We ran HSE06 at r²SCAN's lattice on substitutional O in diamond cubic Si (defect charge -1, point group C2v) and found that its mean bond length d_O–Si from the defect O to its 2 nearest Si atoms (64-atom host supercell, 1×1×1 k-mesh) is 1.675 Å. When the complex formed by an O interstitial defect and Cl replacing C in 4H-SiC (polytype 4H, total charge Q = -1, local symmetry Cs) is calculated with r2SCAN (remark: further local modes may be missing), the interatomic distance d_O–Si from the defect O, averaged over 2 adjacent Si atoms is 1.697 Å and the net integrated spin magnetization is 0 μB.